La-substituted SrTiO3 perovskite (2 La replacing Sr, 1 Sr vacancy, 4-f.u. cell), lowest arrangement found, stress-free, space group Amm2, pseudocubic axes a ≤ b ≤ c, single domain at 0 K and fixed strain / DFT-LDA (remark: the same calculation in r2SCAN+rVV10 missed its lab check; a very soft mode makes the permittivity uncertain along one axis; the cell is polar, so this may be a frozen ferroelectric's response; omits the quantum motion that keeps real SrTiO3 non-polar) / mean static permittivity: 139 / static permittivity along a: 216 / static permittivity along b: 101 / static permittivity along c: 101
tetragonal (P42/nmc) ZrO2 with uncompensated vacancies on 4.69% of the O sites, stress-free, Zr32O61 cell / HSE06 hybrid DFT (remark: the same calculation in r2SCAN+rVV10 missed its lab check) / mean static permittivity (at fixed strain): 48.4 / lowest principal static permittivity (at fixed strain): 18.8 / middle principal static permittivity (at fixed strain): 60.4 / highest principal static permittivity (at fixed strain): 66.0